1. Ti₃CuZn₂ in P4/mmm: AM05 D(E) averaged from about 0.2 eV below to about 0.2 eV above EF 1.208 states/eV per atom, largest local magnetic moment (spin contribution) 0.000 Bohr magnetons
2. ScYS₃ in R3c: DFT-PBEsol average volume per atom 22.4 Å3/atom
3. Ga₅AlP₄As₂ in P3m1, ε_[11-20] = -2%, uniaxial: hybrid DFT (HSE06) strain averaged over the two transverse directions 0.413 %
4. Ca₂MgPAs in Cmc2₁: DFT-PBEsol total (electronic + ionic) dielectric constant 16.1